First-principles data

[DFT-r2SCAN] Nb2TiBa2Cs2O10 (space group Cmce): shear modulus = 30 GPa, Young's modulus = 76 GPa
[DFT-r2SCAN] Pt5Ni3P3 (space group I41md): shear modulus = 59 GPa, Young's modulus = 163 GPa